Relaxed structures from a DFT study of Ni on Pt's site at the top of the slip by 1/6[11-2] on (111) in Pt (Fm-3m)

They can include metastable forms and reference structures, such as a clean host or a free molecule. Learned potentials proposed many of the starting structures, and made any amorphous part.

A guest at one site (NiPt119), relaxed in r2SCAN with the slip held:
120
Lattice="8.3613 -4.8274 0 0 9.6548 0 -0.1672 1.5126 22.8473" pbc="T T T"
Pt 5.573 -1.609 1.093
Pt 1.395 0.805 1.101
Pt 4.18 0.805 1.102
Pt 6.967 0.805 1.094
Pt 0 3.218 1.098
Pt 2.787 3.217 1.103
Pt 5.574 3.218 1.099
Pt 1.393 5.631 1.095
Pt 4.181 5.631 1.095
Pt 6.968 5.632 1.094
Pt 0.001 8.046 1.093
Pt 2.787 8.046 1.096
Pt 4.179 -0.803 3.379
Pt 6.968 -0.804 3.371
Pt 0.003 1.61 3.379
Pt 2.787 1.609 3.393
Pt 5.572 1.61 3.38
Pt 1.394 4.021 3.38
Pt 4.18 4.02 3.381
Pt 6.968 4.023 3.371
Pt 0 6.437 3.371
Pt 2.787 6.436 3.37
Pt 5.574 6.436 3.371
Pt 1.395 8.852 3.378
Pt 6.966 -2.411 5.646
Pt 6.97 2.416 5.647
Pt -0.004 4.828 5.647
Pt 5.578 4.828 5.647
Pt 1.394 7.238 5.646
Pt 4.179 7.237 5.646
Pt 0.004 9.657 5.649
Pt 2.787 0.002 5.672
Pt 5.571 0.002 5.651
Pt 1.395 2.414 5.673
Pt 4.18 2.413 5.676
Pt 2.787 4.824 5.651
Pt 5.558 -1.604 7.917
Pt 6.953 0.815 7.918
Pt -0.014 3.226 7.918
Pt 5.589 3.227 7.922
Pt 1.39 5.616 7.917
Pt 4.183 5.615 7.919
Pt 6.982 5.642 7.917
Pt 2.786 8.029 7.917
Pt 0.015 8.052 7.917
Pt 1.415 0.817 7.959
Pt 4.161 0.817 7.961
Pt 2.788 3.195 7.961
Pt 4.152 -0.773 10.207
Pt 6.958 -0.801 10.207
Pt 0.049 1.619 10.209
Ni 2.79 1.612 10.21
Pt 5.527 1.613 10.216
Pt 1.407 3.982 10.208
Pt 4.161 3.98 10.217
Pt 6.978 4.029 10.208
Pt -0.002 6.437 10.206
Pt 2.785 6.426 10.208
Pt 5.574 6.435 10.206
Pt 1.426 8.887 10.208
Pt 5.391 -1.701 12.535
Pt 8.183 -1.706 12.538
Pt 1.238 0.714 12.513
Pt 4.006 0.723 12.49
Pt 6.795 0.712 12.539
Pt 2.629 3.107 12.491
Pt 5.422 3.13 12.543
Pt 8.203 3.122 12.539
Pt 1.222 5.519 12.536
Pt 4.013 5.529 12.54
Pt 6.805 5.543 12.539
Pt 2.615 7.94 12.538
Pt 8.198 -3.315 14.834
Pt 4.011 -0.897 14.831
Pt 6.799 -0.902 14.837
Pt 2.624 1.514 14.812
Pt 5.404 1.512 14.833
Pt 8.194 1.511 14.841
Pt 1.229 3.921 14.832
Pt 4.011 3.924 14.834
Pt 6.802 3.928 14.841
Pt 2.618 6.339 14.838
Pt 5.406 6.341 14.841
Pt 1.228 8.757 14.834
Pt 6.801 -2.511 17.11
Pt 2.62 -0.094 17.101
Pt 5.407 -0.097 17.106
Pt 8.194 -0.097 17.11
Pt 1.229 2.317 17.102
Pt 4.012 2.316 17.102
Pt 6.8 2.317 17.111
Pt 2.619 4.731 17.108
Pt 5.406 4.731 17.112
Pt 8.195 4.731 17.107
Pt 1.226 7.145 17.11
Pt 4.013 7.145 17.11
Pt 5.407 -1.705 19.383
Pt 8.195 -1.706 19.385
Pt 1.228 0.709 19.381
Pt 4.012 0.708 19.38
Pt 6.799 0.708 19.384
Pt 2.62 3.121 19.383
Pt 5.406 3.122 19.385
Pt 8.194 3.122 19.384
Pt 1.227 5.535 19.386
Pt 4.013 5.535 19.386
Pt 6.802 5.536 19.385
Pt 2.62 7.949 19.383
Pt 8.195 -3.315 21.662
Pt 4.013 -0.901 21.66
Pt 6.801 -0.901 21.662
Pt 2.62 1.513 21.665
Pt 5.406 1.513 21.662
Pt 8.194 1.512 21.663
Pt 1.227 3.926 21.667
Pt 4.013 3.926 21.667
Pt 6.8 3.926 21.663
Pt 2.62 6.339 21.665
Pt 5.407 6.34 21.663
Pt 1.226 8.754 21.66

A guest at one site (NiPt119), relaxed in r2SCAN with the slip held:
120
Lattice="8.3613 -4.8274 0 0 9.6548 0 -0.1672 1.5126 22.8473" pbc="T T T"
Pt 5.575 -1.609 1.096
Pt 1.394 0.804 1.114
Pt 4.178 0.805 1.103
Pt 6.968 0.805 1.097
Pt 0.001 3.216 1.103
Pt 2.786 3.216 1.103
Pt 5.573 3.218 1.096
Pt 1.394 5.632 1.097
Pt 4.18 5.632 1.097
Pt 6.97 5.632 1.103
Pt 0.001 8.048 1.103
Pt 2.786 8.048 1.102
Pt 4.179 -0.804 3.378
Pt 6.965 -0.803 3.376
Pt 0.001 1.609 3.398
Pt 2.787 1.609 3.398
Pt 5.577 1.611 3.376
Pt 1.393 4.02 3.379
Pt 4.184 4.024 3.377
Pt 6.97 4.024 3.378
Pt 0 6.434 3.377
Pt 2.786 6.433 3.377
Pt 5.572 6.439 3.376
Pt 1.394 8.851 3.398
Pt 6.955 -2.406 5.65
Pt 1.393 7.226 5.65
Pt 2.764 0.014 5.687
Pt 5.558 0.012 5.653
Pt 1.393 2.386 5.687
Pt 4.194 2.422 5.65
Pt 6.986 2.422 5.653
Pt -0.003 4.807 5.653
Pt 2.789 4.807 5.653
Pt 5.591 4.839 5.653
Pt 4.162 7.248 5.653
Pt 0.024 9.669 5.687
Pt 5.571 -1.608 7.908
Ni 1.397 0.806 7.91
Pt 4.139 0.806 7.912
Pt 6.967 0.805 7.907
Pt 0.018 3.182 7.911
Pt 2.768 3.182 7.912
Pt 5.577 3.22 7.909
Pt 1.393 5.628 7.908
Pt 4.181 5.631 7.907
Pt 7.009 5.633 7.911
Pt 0.021 8.081 7.91
Pt 2.765 8.08 7.91
Pt 4.189 -0.811 10.203
Pt 6.982 -0.814 10.196
Pt 0.021 1.595 10.164
Pt 2.774 1.602 10.168
Pt 5.564 1.598 10.197
Pt 1.392 4.033 10.203
Pt 4.166 4.02 10.197
Pt 6.958 4.016 10.205
Pt 5.586 6.426 10.196
Pt -0.003 6.451 10.196
Pt 2.786 6.454 10.196
Pt 1.392 8.875 10.164
Pt 5.406 -1.704 12.536
Pt 8.195 -1.707 12.534
Pt 1.223 0.706 12.518
Pt 4.01 0.711 12.532
Pt 6.801 0.708 12.536
Pt 2.62 3.118 12.533
Pt 5.408 3.122 12.536
Pt 8.196 3.121 12.539
Pt 1.228 5.534 12.537
Pt 4.014 5.536 12.536
Pt 6.8 5.537 12.539
Pt 2.619 7.951 12.534
Pt 8.197 -3.316 14.837
Pt 4.015 -0.901 14.84
Pt 6.803 -0.903 14.839
Pt 2.618 1.511 14.835
Pt 5.405 1.511 14.837
Pt 8.194 1.514 14.84
Pt 1.227 3.927 14.841
Pt 4.011 3.925 14.838
Pt 6.799 3.926 14.841
Pt 2.62 6.343 14.839
Pt 5.408 6.34 14.839
Pt 1.227 8.756 14.836
Pt 6.802 -2.51 17.113
Pt 2.619 -0.096 17.11
Pt 5.407 -0.097 17.111
Pt 8.194 -0.096 17.113
Pt 1.226 2.318 17.112
Pt 4.013 2.317 17.111
Pt 6.8 2.317 17.111
Pt 2.62 4.731 17.112
Pt 5.407 4.731 17.111
Pt 8.194 4.731 17.111
Pt 1.226 7.145 17.111
Pt 4.014 7.144 17.111
Pt 5.407 -1.706 19.387
Pt 8.194 -1.706 19.391
Pt 1.226 0.708 19.389
Pt 4.013 0.708 19.386
Pt 6.8 0.708 19.386
Pt 2.62 3.122 19.39
Pt 5.407 3.122 19.387
Pt 8.194 3.122 19.386
Pt 1.226 5.535 19.388
Pt 4.014 5.535 19.386
Pt 6.801 5.536 19.387
Pt 2.62 7.95 19.386
Pt 8.195 -3.315 21.671
Pt 4.012 -0.901 21.665
Pt 6.8 -0.901 21.668
Pt 2.619 1.513 21.67
Pt 5.407 1.513 21.665
Pt 8.194 1.512 21.665
Pt 1.226 3.925 21.671
Pt 4.014 3.927 21.668
Pt 6.801 3.926 21.665
Pt 2.62 6.34 21.665
Pt 5.407 6.341 21.665
Pt 1.226 8.753 21.668

A guest at one site (NiPt119), relaxed in r2SCAN with the slip held:
120
Lattice="8.3613 -4.8274 0 0 9.6548 0 -0.1672 1.5126 22.8473" pbc="T T T"
Pt 5.573 -1.607 1.101
Pt 1.393 0.805 1.12
Pt 4.18 0.805 1.102
Pt 6.966 0.806 1.101
Pt 0.001 3.217 1.12
Pt 2.786 3.218 1.12
Pt 5.576 3.22 1.101
Pt 1.394 5.63 1.103
Pt 4.183 5.633 1.101
Pt 6.968 5.633 1.102
Pt 0 8.043 1.101
Pt 2.787 8.043 1.101
Pt 4.165 -0.798 3.381
Pt 6.957 -0.798 3.377
Pt 0.022 1.622 3.412
Pt 2.765 1.622 3.411
Pt 5.56 1.619 3.381
Pt 1.394 3.996 3.413
Pt 4.192 4.03 3.377
Pt 6.984 4.03 3.381
Pt -0.002 6.419 3.382
Pt 2.789 6.419 3.382
Pt 5.588 6.447 3.381
Pt 1.393 8.838 3.377
Pt 7.009 -2.414 5.641
Pt 2.767 0.036 5.64
Pt 5.574 -0.001 5.642
Ni 1.394 2.414 5.638
Pt 4.139 2.413 5.641
Pt 6.967 2.413 5.643
Pt 0.021 4.792 5.641
Pt 2.766 4.792 5.641
Pt 5.574 4.827 5.643
Pt 1.393 7.242 5.642
Pt 4.181 7.241 5.643
Pt 0.02 9.69 5.641
Pt 5.59 -1.62 7.899
Pt 1.394 0.833 7.863
Pt 4.192 0.798 7.901
Pt 6.985 0.797 7.899
Pt 0.025 3.204 7.864
Pt 2.763 3.204 7.865
Pt 5.559 3.207 7.899
Pt 1.393 5.645 7.902
Pt 4.163 5.624 7.899
Pt 6.956 5.625 7.902
Pt -0.002 8.064 7.899
Pt 2.789 8.064 7.898
Pt 4.179 -0.805 10.202
Pt 6.965 -0.803 10.2
Pt 0.002 1.61 10.18
Pt 2.785 1.611 10.18
Pt 5.574 1.61 10.202
Pt 1.394 4.02 10.181
Pt 4.185 4.025 10.201
Pt 6.97 4.023 10.202
Pt -0.001 6.435 10.203
Pt 2.787 6.436 10.203
Pt 5.575 6.438 10.203
Pt 1.393 8.847 10.2
Pt 5.406 -1.705 12.542
Pt 8.195 -1.707 12.533
Pt 1.226 0.709 12.532
Pt 4.012 0.71 12.537
Pt 6.8 0.707 12.543
Pt 2.62 3.121 12.531
Pt 5.407 3.123 12.542
Pt 8.195 3.121 12.542
Pt 1.227 5.532 12.539
Pt 4.014 5.535 12.543
Pt 6.802 5.537 12.54
Pt 2.619 7.949 12.543
Pt 8.195 -3.314 14.841
Pt 4.014 -0.901 14.843
Pt 6.803 -0.902 14.843
Pt 2.619 1.513 14.84
Pt 5.407 1.512 14.843
Pt 8.194 1.512 14.845
Pt 1.227 3.926 14.842
Pt 4.011 3.926 14.843
Pt 6.8 3.926 14.843
Pt 2.62 6.34 14.845
Pt 5.407 6.34 14.844
Pt 1.226 8.755 14.842
Pt 6.801 -2.51 17.115
Pt 2.62 -0.096 17.114
Pt 5.407 -0.097 17.115
Pt 8.194 -0.096 17.119
Pt 1.226 2.317 17.116
Pt 4.013 2.317 17.114
Pt 6.8 2.317 17.115
Pt 2.62 4.731 17.118
Pt 5.407 4.731 17.115
Pt 8.194 4.731 17.114
Pt 1.226 7.145 17.116
Pt 4.014 7.144 17.116
Pt 5.407 -1.705 19.39
Pt 8.195 -1.705 19.394
Pt 1.226 0.708 19.391
Pt 4.012 0.708 19.389
Pt 6.8 0.708 19.393
Pt 2.62 3.122 19.394
Pt 5.407 3.122 19.39
Pt 8.194 3.121 19.39
Pt 1.226 5.535 19.395
Pt 4.014 5.536 19.393
Pt 6.802 5.535 19.389
Pt 2.62 7.949 19.39
Pt 8.196 -3.313 21.672
Pt 4.013 -0.901 21.668
Pt 6.803 -0.901 21.673
Pt 2.618 1.514 21.672
Pt 5.407 1.512 21.667
Pt 8.195 1.511 21.673
Pt 1.226 3.926 21.682
Pt 4.011 3.927 21.673
Pt 6.801 3.926 21.668
Pt 2.619 6.338 21.673
Pt 5.407 6.34 21.667
Pt 1.226 8.753 21.667

A guest at one site (NiPt119), relaxed in r2SCAN with the slip held:
120
Lattice="8.3613 -4.8274 0 0 9.6548 0 -0.1672 1.5126 22.8473" pbc="T T T"
Pt 5.559 -1.602 1.105
Pt 8.351 -1.603 1.101
Pt 1.416 0.818 1.137
Pt 4.158 0.818 1.137
Pt 6.954 0.815 1.104
Pt 2.787 3.192 1.138
Pt 5.585 3.225 1.101
Pt 1.392 5.615 1.105
Pt 4.183 5.615 1.105
Pt 6.982 5.642 1.105
Pt 2.787 8.033 1.101
Pt 0.016 8.053 1.105
Pt 4.161 -0.77 3.368
Pt 6.969 -0.805 3.369
Pt 0.042 1.609 3.368
Ni 2.787 1.608 3.369
Pt 5.532 1.609 3.368
Pt 1.414 3.988 3.369
Pt 4.16 3.988 3.369
Pt 6.967 4.023 3.369
Pt -0.001 6.437 3.369
Pt 2.787 6.437 3.369
Pt 5.575 6.437 3.369
Pt 1.414 8.885 3.368
Pt 6.983 -2.424 5.629
Pt 2.787 0.027 5.596
Pt 5.586 -0.007 5.632
Pt 1.417 2.4 5.597
Pt 4.157 2.4 5.596
Pt 6.952 2.403 5.629
Pt 0.017 4.82 5.63
Pt 2.787 4.841 5.633
Pt 5.557 4.82 5.63
Pt 1.391 7.259 5.629
Pt 4.183 7.26 5.629
Pt -0.012 9.648 5.633
Pt 5.577 -1.61 7.902
Pt 1.395 0.805 7.883
Pt 4.18 0.805 7.882
Pt 6.97 0.802 7.902
Pt 0.003 3.217 7.9
Pt 2.788 3.217 7.883
Pt 5.571 3.217 7.9
Pt 1.394 5.635 7.902
Pt 4.179 5.635 7.902
Pt 6.965 5.63 7.902
Pt -0.003 8.045 7.901
Pt 2.787 8.049 7.9
Pt 4.179 -0.803 10.2
Pt 6.967 -0.803 10.206
Pt 0.002 1.609 10.201
Pt 2.787 1.609 10.192
Pt 5.572 1.61 10.2
Pt 1.395 4.021 10.201
Pt 4.18 4.021 10.201
Pt 6.968 4.023 10.206
Pt 0.001 6.436 10.203
Pt 2.788 6.436 10.206
Pt 5.574 6.437 10.203
Pt 1.394 8.851 10.2
Pt 5.408 -1.705 12.543
Pt 8.195 -1.706 12.545
Pt 1.227 0.708 12.542
Pt 4.013 0.708 12.541
Pt 6.801 0.708 12.543
Pt 2.62 3.121 12.542
Pt 5.406 3.122 12.545
Pt 8.193 3.122 12.543
Pt 1.227 5.535 12.545
Pt 4.013 5.536 12.545
Pt 6.8 5.535 12.544
Pt 2.62 7.949 12.544
Pt 8.195 -3.315 14.847
Pt 4.013 -0.901 14.846
Pt 6.801 -0.901 14.847
Pt 2.62 1.512 14.848
Pt 5.406 1.512 14.846
Pt 8.194 1.513 14.846
Pt 4.013 3.926 14.85
Pt 6.799 3.926 14.847
Pt 2.62 6.34 14.848
Pt 5.407 6.34 14.846
Pt 1.227 8.754 14.846
Pt 1.227 3.926 14.85
Pt 6.801 -2.51 17.118
Pt 2.62 -0.097 17.12
Pt 5.406 -0.097 17.117
Pt 8.194 -0.096 17.121
Pt 1.227 2.318 17.123
Pt 4.013 2.318 17.122
Pt 6.8 2.318 17.118
Pt 2.62 4.73 17.122
Pt 5.407 4.731 17.12
Pt 8.195 4.731 17.117
Pt 1.226 7.144 17.118
Pt 4.014 7.144 17.118
Pt 5.407 -1.706 19.393
Pt 8.196 -1.705 19.397
Pt 1.228 0.71 19.397
Pt 4.012 0.71 19.397
Pt 6.8 0.708 19.391
Pt 2.62 3.122 19.406
Pt 5.405 3.122 19.397
Pt 8.194 3.121 19.393
Pt 1.227 5.533 19.397
Pt 4.013 5.533 19.397
Pt 6.801 5.535 19.391
Pt 2.62 7.949 19.391
Pt 8.195 -3.314 21.673
Pt 4.013 -0.903 21.671
Pt 6.799 -0.899 21.671
Pt 2.62 1.514 21.691
Pt 5.406 1.513 21.673
Pt 8.192 1.514 21.671
Pt 1.228 3.925 21.691
Pt 4.012 3.925 21.691
Pt 6.802 3.928 21.671
Pt 2.62 6.338 21.673
Pt 5.409 6.341 21.671
Pt 1.227 8.751 21.671

A guest at one site (NiPt119), relaxed in r2SCAN with the slip held:
120
Lattice="8.3613 -4.8274 0 0 9.6548 0 -0.1672 1.5126 22.8473" pbc="T T T"
Pt 5.574 -1.609 1.093
Ni 1.394 0.805 1.093
Pt 4.139 0.804 1.093
Pt 6.967 0.804 1.093
Pt 0.021 3.183 1.093
Pt 2.766 3.183 1.093
Pt 5.574 3.218 1.093
Pt 1.393 5.632 1.093
Pt 4.181 5.632 1.093
Pt 7.009 5.632 1.093
Pt 0.02 8.081 1.093
Pt 2.767 8.081 1.093
Pt 0.023 1.596 3.324
Pt 2.764 1.596 3.324
Pt 1.393 8.876 3.324
Pt 4.192 -0.811 3.36
Pt 6.984 -0.812 3.357
Pt 5.56 1.599 3.357
Pt 1.394 4.036 3.36
Pt 4.165 4.016 3.357
Pt 6.956 4.016 3.361
Pt 5.589 6.426 3.357
Pt -0.002 6.454 3.357
Pt 2.789 6.454 3.357
Pt 6.97 -2.415 5.632
Pt 2.786 0.001 5.613
Pt 5.576 -0.002 5.633
Pt 1.394 2.412 5.614
Pt 4.178 2.413 5.631
Pt 6.965 2.413 5.633
Pt 0.001 4.83 5.633
Pt 2.787 4.83 5.633
Pt 5.572 4.826 5.633
Pt 1.394 7.243 5.631
Pt 4.184 7.24 5.633
Pt 0.001 9.655 5.614
Pt 5.574 -1.609 7.906
Pt 1.394 0.805 7.892
Pt 4.178 0.804 7.9
Pt 6.968 0.805 7.905
Pt 0.002 3.216 7.901
Pt 2.785 3.216 7.901
Pt 5.574 3.218 7.906
Pt 1.393 5.632 7.906
Pt 4.181 5.632 7.905
Pt 6.971 5.631 7.9
Pt 0.001 8.048 7.9
Pt 2.786 8.048 7.9
Pt 4.181 -0.805 10.204
Pt 6.968 -0.805 10.208
Pt 0 1.609 10.204
Pt 2.787 1.61 10.203
Pt 5.574 1.609 10.207
Pt 1.394 4.024 10.206
Pt 4.18 4.023 10.208
Pt 6.967 4.022 10.204
Pt 0 6.436 10.207
Pt 2.787 6.437 10.207
Pt 5.574 6.436 10.207
Pt 1.393 8.851 10.203
Pt 5.407 -1.705 12.547
Pt 8.195 -1.706 12.55
Pt 1.226 0.708 12.548
Pt 4.013 0.708 12.545
Pt 6.801 0.708 12.548
Pt 2.62 3.121 12.549
Pt 5.407 3.122 12.547
Pt 8.195 3.122 12.546
Pt 1.226 5.535 12.548
Pt 4.013 5.535 12.548
Pt 6.801 5.536 12.546
Pt 2.619 7.95 12.545
Pt 4.013 -0.901 14.849
Pt 5.406 1.513 14.849
Pt 8.194 1.512 14.849
Pt 6.801 3.927 14.849
Pt 2.62 6.34 14.849
Pt 5.408 6.341 14.849
Pt 8.195 -3.315 14.854
Pt 6.801 -0.901 14.852
Pt 2.619 1.512 14.853
Pt 1.226 3.925 14.854
Pt 4.013 3.926 14.852
Pt 1.226 8.753 14.851
Pt 6.803 -2.51 17.125
Pt 2.618 -0.094 17.125
Pt 5.407 -0.097 17.119
Pt 8.195 -0.099 17.125
Pt 1.226 2.317 17.134
Pt 4.011 2.318 17.125
Pt 6.801 2.317 17.12
Pt 2.619 4.729 17.125
Pt 5.407 4.731 17.119
Pt 8.196 4.733 17.125
Pt 1.226 7.144 17.119
Pt 4.013 7.144 17.12
Pt 5.405 -1.704 19.395
Pt 8.195 -1.707 19.415
Pt 1.226 0.709 19.415
Pt 4.012 0.709 19.397
Pt 6.798 0.709 19.395
Pt 2.619 3.121 19.415
Pt 5.409 3.123 19.395
Pt 8.194 3.119 19.396
Pt 1.226 5.534 19.397
Pt 4.016 5.536 19.395
Pt 6.802 5.536 19.397
Pt 2.62 7.947 19.396
Pt 3.998 -0.894 21.675
Pt 6.79 -0.895 21.672
Pt -0.145 1.526 21.708
Pt 2.597 1.526 21.708
Pt 5.393 1.523 21.675
Pt 8.192 1.495 21.675
Pt 1.226 3.9 21.707
Pt 4.024 3.933 21.672
Pt 6.816 3.933 21.675
Pt 2.622 6.323 21.675
Pt 5.421 6.35 21.675
Pt 1.226 8.741 21.672

A guest at one site (NiPt119, net moment 6.6 μB), relaxed in r2SCAN with the slip held:
120
Lattice="8.3613 -4.8274 0 0 9.6548 0 -0.1672 1.5126 22.8473" pbc="T T T"
Pt 5.573 -1.609 1.091
Pt 1.395 0.805 1.101
Pt 4.18 0.805 1.101
Pt 6.967 0.805 1.092
Pt 0 3.218 1.098
Pt 2.787 3.217 1.103
Pt 5.574 3.218 1.097
Pt 1.393 5.631 1.093
Pt 4.181 5.631 1.093
Pt 6.968 5.633 1.092
Pt 0.001 8.046 1.091
Pt 2.787 8.046 1.094
Pt 4.18 -0.803 3.377
Pt 6.971 -0.806 3.366
Pt 0.003 1.609 3.377
Pt 2.788 1.609 3.394
Pt 5.571 1.608 3.378
Pt 1.395 4.021 3.379
Pt 4.178 4.02 3.38
Pt 6.965 4.022 3.366
Pt 0 6.437 3.368
Pt 2.787 6.44 3.366
Pt 5.574 6.436 3.368
Pt 1.395 8.853 3.376
Pt 6.967 -2.412 5.643
Pt 5.576 -0.002 5.644
Pt 6.969 2.416 5.644
Pt -0.002 4.828 5.645
Pt 2.786 4.828 5.646
Pt 5.576 4.828 5.645
Pt 1.394 7.239 5.643
Pt 4.18 7.239 5.645
Pt -0.001 9.655 5.643
Pt 2.787 0 5.673
Pt 1.394 2.413 5.675
Pt 4.18 2.413 5.676
Pt 5.554 -1.599 7.918
Pt 6.955 0.816 7.915
Pt -0.015 3.226 7.92
Pt 5.59 3.228 7.919
Pt 1.392 5.609 7.92
Pt 4.184 5.616 7.916
Pt 6.98 5.645 7.915
Pt 0.015 8.049 7.914
Pt 2.786 8.027 7.919
Pt 1.412 0.814 7.96
Pt 4.163 0.818 7.954
Pt 2.791 3.196 7.956
Pt 6.962 -0.798 10.205
Pt 4.128 -0.731 10.208
Pt 0.029 1.608 10.209
Ni 2.789 1.612 10.226
Pt 5.541 1.622 10.214
Pt 1.431 3.942 10.212
Pt 4.176 3.991 10.216
Pt 6.976 4.027 10.204
Pt 0.013 6.415 10.203
Pt 2.79 6.427 10.206
Pt 5.565 6.46 10.202
Pt 1.407 8.871 10.208
Pt 5.391 -1.702 12.532
Pt 8.185 -1.706 12.537
Pt 1.234 0.711 12.515
Pt 4.014 0.72 12.506
Pt 6.797 0.71 12.54
Pt 2.63 3.117 12.509
Pt 5.418 3.129 12.545
Pt 8.2 3.119 12.535
Pt 1.221 5.52 12.534
Pt 4.013 5.532 12.541
Pt 6.802 5.542 12.534
Pt 2.616 7.942 12.537
Pt 8.199 -3.312 14.835
Pt 4.01 -0.902 14.837
Pt 6.796 -0.9 14.837
Pt 2.623 1.513 14.816
Pt 5.404 1.514 14.838
Pt 8.193 1.514 14.841
Pt 1.225 3.923 14.839
Pt 4.013 3.923 14.84
Pt 6.804 3.929 14.84
Pt 2.618 6.336 14.839
Pt 5.407 6.339 14.841
Pt 1.23 8.756 14.834
Pt 6.801 -2.51 17.11
Pt 2.62 -0.095 17.103
Pt 5.406 -0.098 17.108
Pt 8.192 -0.095 17.113
Pt 1.228 2.317 17.105
Pt 4.011 2.316 17.106
Pt 6.8 2.318 17.112
Pt 2.619 4.731 17.112
Pt 5.408 4.73 17.114
Pt 8.196 4.732 17.106
Pt 1.227 7.145 17.11
Pt 4.014 7.142 17.112
Pt 5.407 -1.705 19.384
Pt 8.195 -1.705 19.386
Pt 1.228 0.708 19.381
Pt 4.012 0.708 19.381
Pt 6.799 0.708 19.384
Pt 2.619 3.121 19.386
Pt 5.406 3.122 19.386
Pt 8.195 3.122 19.383
Pt 1.226 5.535 19.388
Pt 4.013 5.535 19.388
Pt 6.803 5.536 19.384
Pt 2.62 7.948 19.384
Pt 8.195 -3.315 21.662
Pt 4.013 -0.901 21.659
Pt 6.801 -0.9 21.662
Pt 2.62 1.513 21.666
Pt 5.406 1.513 21.661
Pt 8.194 1.512 21.662
Pt 1.227 3.926 21.669
Pt 4.013 3.926 21.668
Pt 6.8 3.926 21.662
Pt 2.62 6.339 21.665
Pt 5.407 6.34 21.662
Pt 1.226 8.754 21.659

A guest at one site (NiPt119, net moment 7 μB), relaxed in r2SCAN with the slip held:
120
Lattice="8.3613 -4.8274 0 0 9.6548 0 -0.1672 1.5126 22.8473" pbc="T T T"
Pt 5.578 -1.61 1.09
Pt 1.394 0.804 1.122
Pt 4.178 0.804 1.103
Pt 6.968 0.805 1.093
Pt 0.002 3.216 1.104
Pt 2.785 3.216 1.105
Pt 5.571 3.217 1.09
Pt 1.394 5.635 1.091
Pt 4.18 5.633 1.093
Pt 6.97 5.632 1.103
Pt 0.001 8.049 1.103
Pt 2.786 8.049 1.103
Pt 4.177 -0.802 3.377
Pt 6.961 -0.803 3.373
Pt 0 1.609 3.406
Pt 2.787 1.609 3.408
Pt 5.578 1.614 3.373
Pt 1.394 4.018 3.378
Pt 4.187 4.025 3.373
Pt 6.971 4.025 3.375
Pt 0.002 6.43 3.372
Pt 2.785 6.43 3.372
Pt 5.57 6.442 3.372
Pt 1.394 8.849 3.406
Pt 6.95 -2.403 5.649
Pt 5.552 0.017 5.649
Pt 6.993 2.425 5.647
Pt -0.004 4.801 5.649
Pt 2.791 4.8 5.649
Pt 5.597 4.843 5.648
Pt 1.394 7.22 5.648
Pt 4.156 7.251 5.648
Pt 2.758 0.017 5.705
Pt 1.393 2.379 5.706
Pt 4.198 2.424 5.65
Pt 0.028 9.672 5.702
Pt 5.567 -1.606 7.906
Ni 1.398 0.807 7.941
Pt 4.151 0.807 7.914
Pt 6.966 0.805 7.901
Pt 0.009 3.194 7.913
Pt 2.775 3.192 7.915
Pt 5.58 3.222 7.906
Pt 1.393 5.625 7.906
Pt 4.181 5.631 7.902
Pt 6.997 5.635 7.912
Pt 0.017 8.069 7.911
Pt 2.77 8.066 7.912
Pt 4.19 -0.811 10.204
Pt 6.985 -0.815 10.196
Pt 0.02 1.594 10.159
Pt 2.779 1.605 10.167
Pt 5.564 1.596 10.195
Pt 1.393 4.034 10.205
Pt 4.164 4.022 10.197
Pt 6.956 4.015 10.204
Pt 5.585 6.425 10.195
Pt -0.005 6.452 10.195
Pt 2.786 6.457 10.196
Pt 1.39 8.875 10.158
Pt 5.407 -1.705 12.536
Pt 8.196 -1.704 12.536
Pt 1.223 0.706 12.516
Pt 4.01 0.709 12.532
Pt 6.801 0.709 12.535
Pt 2.619 3.118 12.534
Pt 5.408 3.122 12.534
Pt 8.196 3.121 12.538
Pt 1.228 5.535 12.538
Pt 4.014 5.535 12.536
Pt 6.8 5.537 12.538
Pt 2.622 7.95 12.535
Pt 8.197 -3.316 14.836
Pt 4.015 -0.901 14.841
Pt 6.803 -0.902 14.84
Pt 2.617 1.511 14.835
Pt 5.404 1.512 14.836
Pt 8.194 1.514 14.84
Pt 1.227 3.927 14.845
Pt 4.011 3.925 14.838
Pt 6.799 3.926 14.84
Pt 2.62 6.342 14.839
Pt 5.409 6.34 14.839
Pt 1.227 8.756 14.834
Pt 6.802 -2.51 17.113
Pt 2.619 -0.096 17.109
Pt 5.407 -0.097 17.11
Pt 8.194 -0.096 17.115
Pt 1.226 2.318 17.114
Pt 4.012 2.317 17.112
Pt 6.799 2.316 17.109
Pt 2.62 4.731 17.114
Pt 5.407 4.73 17.11
Pt 8.195 4.731 17.11
Pt 1.226 7.145 17.11
Pt 4.015 7.143 17.11
Pt 5.407 -1.706 19.386
Pt 8.194 -1.706 19.393
Pt 1.226 0.708 19.389
Pt 4.012 0.708 19.386
Pt 6.8 0.708 19.385
Pt 2.62 3.122 19.392
Pt 5.407 3.122 19.385
Pt 8.194 3.122 19.384
Pt 1.226 5.535 19.388
Pt 4.014 5.536 19.385
Pt 6.801 5.536 19.387
Pt 2.619 7.949 19.384
Pt 8.195 -3.314 21.673
Pt 4.012 -0.901 21.662
Pt 6.802 -0.901 21.667
Pt 2.619 1.513 21.672
Pt 5.407 1.513 21.663
Pt 8.194 1.512 21.663
Pt 1.226 3.924 21.674
Pt 4.012 3.926 21.667
Pt 6.802 3.927 21.662
Pt 2.62 6.339 21.663
Pt 5.407 6.341 21.663
Pt 1.226 8.754 21.665
